r2SCAN with a full core hole predicts that an O atom (neighbours Ga at 1.94 Å (which has 5 O), In at 2.08 Å (6 O), Zn at 2.12 Å (5 O), In at 2.39 Å (6 O); 2.18 Å from the defect) at an O vacancy (charge +2; the missing O was bonded to 1 In and 3 Zn; nearest metals Zn at 2.0 Å, Zn at 2.1 Å, In at 2.3 Å, Zn at 2.6 Å and In at 3.2 Å) in InGaZnO4 in the amorphous phase (1 eV broadening, energies calibrated against the measured ZnO peak) (remark: not checked against measurements; a learned potential made the glass) has an O K-edge absorption cross section at the 1st of 3 peaks of 1.14 Mb, an O K-edge XANES peak height (absolute cross section, 2nd of 3 peaks) of 0.55 Mb and an oxygen K-edge X-ray absorption cross section at peak 3 of 3 of 0.66 Mb.